Simulation summary

- tetragonal Co2FeNi4Pd (space group P-4m2, tetragonal): EAM (force field) volume 11.6 A^3/atom
- hexagonal Cu2MgO4Zr (space group P-6m2, hexagonal): PET-OMat-S (machine-learned potential) volume 12.5 A^3/atom
- rhombohedral BN2Sc (space group R3m, rhombohedral), in the InBN2 lattice: PET-MAD-S 1.6 (machine-learned potential) (remark: without LO-TO splitting) maximum zone-center phonon frequency (no LO-TO splitting) 986 cm-1
- orthorhombic Ir3NiSi8 (space group Pmmm, orthorhombic): LAK electronic DOS in a window of about ±0.4 eV centered on the Fermi energy 0.253 states/eV per atom
- monoclinic ordered Sn0.375Si0.125Ge0.5 (space group Cm, monoclinic), uniaxial [010] strain of -0.75%: GGA-PBEsol electronic DOS in a window of about ±0.2 eV centered on the Fermi energy 0.118 states/eV per atom, elastic strain energy 0.391 meV per atom, stress along the uniaxial loading direction (positive for tension) -0.531 GPa
- tetragonal F6K2NaSc (space group P4/mmm, tetragonal): DFT-LDA (remark: doubtful) hole effective mass m_h* harmonically averaged over directions 8.486 mₑ
- trigonal EuN2Sn (space group P3m1, trigonal), (0001) in-plane biaxial strain of +0.8%: r2SCAN meta-GGA magnetic moment 1.65 Bohr magnetons per atom
- monoclinic Cu4Li3NbO8 (space group C2/m, monoclinic), uniaxial [001] strain of -2.4%: GGA-PBEsol unit cell dimension a 10.87 Å, b-axis length 5.681 Å, cell parameter along the c axis 5.690 Å, ρ_calc 5.431 g cm⁻³, average nearest-neighbor distance ⟨d_NN⟩ 1.978 Å, shortest center-to-vertex distance in the O coordination polyhedron 1.941 Å
- Al4PAs2Sb (space group Cm): GGA-PBEsol formation energy per atom -0.35 eV per atom
- tetragonal AgLiS (space group P4/nmm, tetragonal): MACE-MPA-0 (machine-learned potential) polycrystalline shear modulus in the Voigt-Reuss-Hill approximation 9.31 GPa, Hill-averaged Young's modulus 26.38 GPa, c11 84.05 GPa, c12 34.63 GPa, c13 37.46 GPa, c33 91.74 GPa
- orthorhombic Co4CuNi3 (space group Pmmm, orthorhombic): EAM (force field) (remark: without LO-TO splitting) maximum zone-center phonon frequency (no LO-TO splitting) 314 cm-1
- trigonal AlBNP (space group P3m1, trigonal), (0001) in-plane biaxial strain of -1%: r2SCAN meta-GGA calculated bandgap 1.45 eV
- monoclinic Ru5Ta3W2 (space group P2/m, monoclinic), (001) in-plane biaxial strain of +1%: GGA-PBE volume 15.8 A^3/atom
- monoclinic Co2O4PdPt (space group C2/m, monoclinic), (010) in-plane biaxial strain of -2%: vdW-DF-cx electronic DOS in a window of about ±0.2 eV centered on the Fermi energy 0.153 states/eV per atom
- AlFe2O4 spinel (space group Fd-3m, cubic): GGA-PBEsol (remark: doubtful) electronic DOS in a window of about ±0.4 eV centered on the Fermi energy 0.399 states/eV per atom, spin polarization P close to the Fermi level -80.05 %
- Ga6TeSe2S3, sheet: GGA-PBEsol m_e* 0.19 mₑ